DFT-PBEsol gives rhombohedral Ca<sub>2</sub>RhZn<sub>3</sub> in R-3m a heat of formation of -0.38 eV/atom.
DFT-PBEsol predicts that trigonal Pb<sub>2</sub>MgS<sub>2</sub>Se in P-3m1 has a heat of formation of -0.80 eV/atom.
RPA@r2SCAN gives β-SrCN<sub>2</sub> in R-3m a heat of formation of -0.88 eV/atom. As measured, SrCN2 (phase not stated) has a formation enthalpy of -72.5 kcal/mol, or -0.786 eV/atom (298 K).
DFT-HSE06 predicts that cubic Ca<sub>6</sub>Si<sub>2</sub>O in Fm-3m has a heat of formation of -0.92 eV/atom.
DFT-r2SCAN gives Bi2O2Te in I4/mmm a heat of formation of -0.95 eV/atom.
DFT-r2SCAN predicts that Ba2Pt3Ga in Pmm2 has a heat of formation of -0.84 eV/atom.
MACE-MPA-0 (machine-learned potential) predicts that rhombohedral TaNiCo<sub>3</sub>Cu in R3m has a heat of formation of -0.02 eV/atom.
MS-B86bl predicts that Ca2Zn3CdSe4Te2 in P1 (remark: doubtful: it includes the strain energy of another functional's geometry) has a heat of formation of -0.90 eV/atom.
DFT-PBEsol gives NaAlPo2 in I4/mcm a heat of formation of -0.44 eV/atom.
DFT-PBEsol gives tetragonal AgCu<sub>2</sub>Al in I-4m2 a heat of formation of -0.11 eV/atom.
DFT-r2SCAN predicts that triclinic Cs<sub>2</sub>KLa<sub>3</sub>Te<sub>5</sub>Se in P1 has a heat of formation of -1.81 eV/atom.
DFT-r2SCAN gives cubic W<sub>3</sub>Mo<sub>5</sub> in Im-3m a heat of formation of 0.00 eV/atom.
DFT-HSE06 gives trigonal BaLaIr in P3m1 a heat of formation of -0.44 eV/atom.
DFT-PBEsol predicts that Ba2AlGa3Te8 in P-42m has a heat of formation of -0.79 eV/atom.
PET-MAD-S 1.6 (machine-learned potential) gives orthorhombic Fr<sub>2</sub>Rb<sub>6</sub>Te<sub>3</sub>Se in Fmm2 a heat of formation of -1.20 eV/atom.
DFT (LDA) predicts that orthorhombic Zr<sub>2</sub>VB<sub>4</sub> in Immm (remark: doubtful: it includes the strain energy of another functional's geometry) has a heat of formation of -0.72 eV/atom.